Ga₃AsP₂ (Cmc2₁)
functional: PBEsol
softest optical mode frequency at q = 0 (negative if unstable): 59.64 cm-1
average κ_L at 300 K: 35.60 W/m-K
direction-averaged lattice contribution to the thermal conductivity at 300 K with every element isotopically pure: 36.58 W/m-K

Bi₂GeSb₂Te₇ (P-3m1)
functional: LDA
conduction-band effective mass: 0.15 m0

IrAgIn2 (Pmmm), on the lattice of IrRhIn2
functional: SOGGA
average DOS within approximately ±0.2 eV of the Fermi level: 0.335 states/eV per atom
⟨v_F⟩: 7.109 10⁵ m/s

NbCr (Pm-3m)
functional: LDA
atomic volume: 14 Å^3/atom

Te2P2S (R-3m)
functional: rVV10
elastic stiffness coefficient c13: 20.01 GPa
elastic stiffness coefficient c33: 45.55 GPa
elastic stiffness coefficient c44: 15.27 GPa
ν_VRH: 0.246

PbTe₃ (P4/mmm)
functional: PBEsol
formation energy per atom: -0.1 eV per atom

LiCsGeF₆ (P312)
functional: r²SCAN+rVV10
formation energy per atom: -3.0 eV per atom

Al₂In₄AsSb₅ (P3m1), (0001) plane strained biaxially by -1%
functional: HISS
atomic volume: 31 Å^3/atom

ordered Rb₁.₅K₀.₅Po (P-4m2)
functional: HLE17
remark: doubtful
directionally averaged hole effective mass (harmonic mean): 3.262 m0

ordered SnS₁.₅Se₀.₅ (Ima2), (001) plane strained biaxially by -2%
functional: GLLB-SC
computed band gap: 1.5 eV

AgCu (Pmmn)
functional: PBEsol
formation energy per atom: 0.1 eV per atom

rhombohedral cadmium metastannate, (10-10) plane strained biaxially by -1.2%
functional: PBEsol
elastic strain energy: 2.383 meV atom⁻¹
direction-averaged in-plane stress σ_ip (positive for tension): -2.461 GPa

Ag2Al2SSe3 (C2)
functional: r²SCAN
atomic volume: 24 Å^3/atom

CsLiO2Cl (Cm)
functional: PBEsol
atomic volume: 23 Å^3/atom

AlAg₃ (R-3m)
functional: r²SCAN
e-ph resistivity at 300 K (I ∥ ab): 5.473 μΩ-cm
phonon-limited electrical resistivity ρ_c at 300 K: 5.012 μΩ-cm
λ_e-ph: 0.273
electron MFP at 300 K: 23.44 nm
experimental value: AlAg3 (P4332): resistivity = 36.4 μΩ cm (298 K, printed as conductivity), resistivity = 36.4 μΩ cm (298 K)

BaHfP2O8 (P-3m1), +1.5% biaxial strain in the (0001) plane
functional: r²SCAN
remark: without LO-TO splitting
top zone-centre optical mode: 1199 cm-1

Al₄ZnCdO₈ (R3m)
functional: LDA
remark: doubtful
directionally averaged hole effective mass (harmonic mean): 2.012 m0

ZnAl3 (Cmmm)
functional: SCAN+rVV10
atomic volume: 15 Å^3/atom

ScLiI₄ (P2/m)
functional: HISS+SOC
computed minimum vertical band gap: 2.683 eV

SnAg₂Y₂ (P2/m)
functional: r²SCAN+D3(BJ)-ATM
average DOS within approximately ±0.4 eV of the Fermi level: 0.627 states/eV per atom

RuTiZr (I4mm)
functional: r²SCAN
resistivity–mean free path product in the basal plane: 8.218 10⁻¹⁶ Ω m²
ρ_0 × λ (∥ c): 19.18 10⁻¹⁶ Ω m²

Ti₂Y (R-3m)
functional: MACE-MPA-0 (machine-learned potential)
formation energy per atom: 0.3 eV per atom

CuMo₂Ti₃ (P4/mmm)
functional: r²SCAN
formation energy per atom: -0.1 eV per atom

Li4PbSb2 (R-3m)
functional: r²SCAN
directionally averaged hole effective mass (harmonic mean): 0.424 m0

chalcopyrite copper indium telluride, ε_biax = -1.5% in the (110) plane, all other strains zero
functional: PET-OMAD-S (machine-learned potential)
elastic strain energy: 4.851 meV atom⁻¹
direction-averaged in-plane stress σ_ip (positive for tension): -1.798 GPa

Fe₃W (Pm-3m)
functional: rev-vdW-DF2
formation energy per atom: 0.0 eV per atom

Ca2MoO5 (C2)
functional: HSE06
remark: without LO-TO splitting
top zone-centre optical mode: 855 cm-1

Ca₂Rb₂PAs (P4mm)
functional: PBEsol
directionally averaged hole effective mass (harmonic mean): 1.034 m0
Voigt–Reuss–Hill shear modulus: 11.99 GPa
VRH Young's modulus: 30.80 GPa
elastic stiffness coefficient c11: 49.55 GPa
elastic stiffness coefficient c12: 5.34 GPa

PbLiP (P4/nmm)
functional: HSE12
computed minimum vertical band gap: 0.819 eV

aluminum nitride (P4₂/mnm), -3% [110] uniaxial strain
functional: PBEsol
elastic strain energy: 8.896 meV atom⁻¹
longitudinal stress in uniaxial tension (+) or compression (−): -8.580 GPa

AgCuSc₂Se₄ (Cm)
functional: LDA
atomic volume: 21 Å^3/atom

MgCa2S3 (Immm)
functional: MACE-MPA-0 (machine-learned potential)
Voigt–Reuss–Hill shear modulus: 40.04 GPa
VRH Young's modulus: 98.27 GPa
ν_VRH: 0.227
longitudinal sound velocity v_l (polycrystalline): 6.634 km s⁻¹
aggregate shear-wave velocity V_S: 3.942 km s⁻¹
elastic-constant Debye temperature T_D: 467.0 K